slab model of the orthorhombic Pca21 HfO2 (101) surface (free-standing, 8 cation layers), polar axis c, with 1 × (O²⁻ added on the positive face and O²⁻ taken off on the negative face) per 36 Å² cell
functional: r²SCAN+rVV10
remark: not checked against measurements; the k-mesh can miss a band edge
ionization energy (IE) of the surface toward which the polarization points: 6.51 eV
IP on the negative side of the polarization: 5.19 eV
χ (P⁺ surface): 2.87 eV
EA of the negatively polarized surface: 1.56 eV
calculated energy gap (counting any surface states): 3.63 eV